Calculated properties

[r2SCAN] Al₄Si₃O₁₂ [P1̄, triclinic]: V/N = 9.2 Å3/atom
[r²SCAN+rVV10] KCa₇GaSn₆Te₇O₄₂ [P3, trigonal]: formation energy from the elements = -1.98 eV per atom
[r²SCAN+rVV10] CuAlTe₂ (copper aluminum ditelluride) [Pmc2₁, orthorhombic]: bulk modulus K = 59 GPa
[r2SCAN] BaAl₄O₇ [Pmn2₁, orthorhombic]: bulk modulus K = 47 GPa
[r2SCAN] Si₉O₄N₇ [P2₁, monoclinic], (001) surface plane (remark: may be polar): surface energy γ = 1.62 J m-2
[r2SCAN] Cr₂GeO₆ [Pnma, orthorhombic]: modulus of rigidity = 88 GPa, Young modulus = 216 GPa
[HSE06] NaAlSe2 [Cc]: calculated smallest valence-to-conduction band separation at the same k-point = 3.29 eV, calculated fundamental gap including spin–orbit effects = 3.28 eV
[r2SCAN] Zr₅Pb₂B₈ [R3̄m, rhombohedral]: bulk modulus K = 114 GPa
[r²SCAN+rVV10] Ag₂CdSnPo₄ [I4̄2m, tetragonal]: V/N = 36.4 Å3/atom
[r2SCAN] SrCu₂Si₂ [I4/mmm, tetragonal], slab: large: DFT-r2SCAN adsorption energy of atomic hydrogen = -0.59 eV
[r²SCAN+rVV10] Al₁₂C₅S₈ [I4̄, tetragonal]: modulus of rigidity = 64 GPa, Young modulus = 159 GPa
[r²SCAN, harmonic] La₆WN₈ [Fm3̄m, cubic]: frequency of the lowest-lying optic mode at the Brillouin-zone centre (r²SCAN, imaginary taken as negative) = -101 cm⁻¹, r2SCAN wavenumber of the highest optical mode at Γ excluding the non-analytical term = 636 cm⁻¹, r2SCAN frequency of the softest cell-doubling mode (imaginary shown as negative) = -61 cm⁻¹, softest unstable phonon frequency calculated with the r2SCAN functional (negative, or 0 if there is none) = -101 cm⁻¹, highest phonon frequency calculated with r2SCAN = 636 cm⁻¹
[r2SCAN] BaRh₄Ir₄Ga₆Bi₂ [P4/mmm, tetragonal]: bulk modulus K = 108 GPa
[HSE06] Na₄Ag₂MnCl₈ [I4/mmm, tetragonal]: calculated smallest valence-to-conduction band separation at the same k-point = 3.34 eV
[r2SCAN] K₄Ce₃O₇(O₂) [Cm, monoclinic]: V/N = 16.9 Å3/atom
[HSE06] MgSiO₃ (magnesium metasilicate) [P1̄, triclinic]: calculated smallest valence-to-conduction band separation at the same k-point = 6.37 eV; vs expt.: MgSiO3 (enstatite, Pbca): band gap 8.8 eV (300 K, normal-incidence specular reflectance)